First-principles data

[PBEsol] Mg-Pd-Ag-Sn compound Mg4PdAg2Sn (space group C2/m): density of states within about 0.4 eV of the Fermi level = 0.294 states/eV per atom
[MACE-MPA-0 (machine-learned potential)] In7As3Sb4 (space group Cm), neutral vacancy on the In sublattice (site 6 of 7), 42-atom simulation cell, with respect to the elemental phases: formation energy = 1.08 eV
[optB88-vdW] ordered Sr0.7Ca0.3(001) (space group P-1), 10.2 Å thick layer: density of states within about 0.2 eV of the Fermi level = 1.348 states/eV per atom
[r²SCAN] Ta-Ru-Co-Ni compound Ta2RuCo3Ni2 (space group Cmmm): formation energy = -0.22 eV per atom